Computed values

## EtSH adsorbed on α-cristobalite SiO2(101) with 2.4 OSiMe3 and 2.4 OH per nm², coverage 0.61 per nm², intact
RPBE-D3//r2SCAN+rVV10 results
remark: not checked against measurements; one of several forms of this termination
adsorption energy, negative when adsorption is favourable: -0.46 eV